Q: What does DFT-PBE give for Fe2CoNiB4 [Pm] (1:1 superlattice)?
A: The mean distance from Co to its 7 nearest neighbours is 2.128 Å and the mean distance from Ni to its 7 nearest neighbours is 2.145 Å.